DFT results

* InIrCa2C (space group P4/mmm, no. 123): r2SCAN quadrupole coupling size (Ir) 1386 MHz, highest NQR line (Ir) 693 MHz
* AuCoZr3 (space group C2/m, no. 12): r2SCAN quadrupole coupling size (Au) 63.7 MHz, highest NQR line (Au) 33.8 MHz
* Ir2TiHfLa (space group I-4m2, no. 119): r2SCAN quadrupole coupling size (Hf) 1812 MHz, highest NQR line (Hf) 388 MHz
* K2HgBr2O12N2 (space group Pnnm, no. 58): r2SCAN quadrupole coupling size (Hg) 27.6 MHz, highest NQR line (Hg) 13.8 MHz, field gradient Vzz (N) -0.27 ×10²¹ V/m², field gradient's asymmetry (N) 0.49, quadrupole coupling size (N) 0.134 MHz
* CdHg3Cs2F12 (space group R-3m, no. 166): r2SCAN quadrupole coupling size (Hg) 65.0 MHz, highest NQR line (Hg) 33.0 MHz
* BaIr2Sn2 (space group I4/mmm): r2SCAN quadrupole coupling size (Ir) 81.7 MHz, highest NQR line (Ir) 40.8 MHz
* La12Ir6Sn (space group Im-3): r2SCAN quadrupole coupling size (Ir) 587 MHz, highest NQR line (Ir) 307 MHz
* RuMnCrSi (space group I-4m2, no. 119): r2SCAN quadrupole coupling size (Mn) 19.9 MHz, highest NQR line (Mn) 5.98 MHz, field gradient Vzz (Ru) -2.45 ×10²¹ V/m², field gradient's asymmetry (Ru) 0.00, quadrupole coupling size (Ru) 27.2 MHz, highest NQR line (Ru) 8.16 MHz
* GaIrMg2 (space group P63/mmc, no. 194): r2SCAN quadrupole coupling size (Ir) 70.1 MHz, highest NQR line (Ir) 35.1 MHz
* Ga5IrLa (space group P4/mmm, no. 123): r2SCAN quadrupole coupling size (Ir) 41.1 MHz, highest NQR line (Ir) 20.5 MHz
* RuLa2Ba (space group R-3m, no. 166): r2SCAN quadrupole coupling size (La) 18.8 MHz, highest NQR line (La) 4.03 MHz, field gradient Vzz (Ru) -3.85 ×10²¹ V/m², quadrupole coupling size (Ru) 42.8 MHz, highest NQR line (Ru) 12.8 MHz
* Au2Mg2Ba7 (space group Cmmm, no. 65): r2SCAN quadrupole coupling size (Au) 227 MHz, highest NQR line (Au) 113 MHz
* Al4AuCuSr2 (space group Amm2, no. 38): r2SCAN quadrupole coupling size (Au) 174 MHz, highest NQR line (Au) 101 MHz
* Sn4IrRh3Ba2 (space group P-4m2, no. 115): r2SCAN quadrupole coupling size (Ir) 124 MHz, highest NQR line (Ir) 62.2 MHz
* IrLaSb (space group Pnma, no. 62): r2SCAN quadrupole coupling size (Ir) 199 MHz, highest NQR line (Ir) 105 MHz
* KHgBrF2 (space group P21/m): r²SCAN+rVV10 quadrupole coupling size (Hg) 238 MHz, highest NQR line (Hg) 132 MHz
* SnAu2Sc (space group Cmcm, no. 63): r2SCAN quadrupole coupling size (Au) 165 MHz, highest NQR line (Au) 85.7 MHz
* RbAuBr6 (space group P-1): r²SCAN+rVV10 quadrupole coupling size (Au) 76.1 MHz, highest NQR line (Au) 43.6 MHz
* RbHgI3·H2O (space group Cc, no. 9): r²SCAN+rVV10 quadrupole coupling size (Hg) 137 MHz, highest NQR line (Hg) 77.2 MHz
* Pd3IrLa2Si4 (space group P-4m2, no. 115): r2SCAN quadrupole coupling size (Ir) 236 MHz, highest NQR line (Ir) 118 MHz
* IrPd2Te2 (space group Ibam, no. 72): r2SCAN quadrupole coupling size (Ir) 124 MHz, highest NQR line (Ir) 69.4 MHz
* Au3KSeS (space group P3m1, no. 156): r²SCAN+rVV10 quadrupole coupling size (Au) 505 MHz, highest NQR line (Au) 253 MHz
* Ga4IrCoY2 (space group Amm2, no. 38): r2SCAN quadrupole coupling size (Ir) 178 MHz, highest NQR line (Ir) 100 MHz
* orthorhombic perovskite OsNaO3: r2SCAN quadrupole coupling size (Os) 25.1 MHz, highest NQR line (Os) 13.8 MHz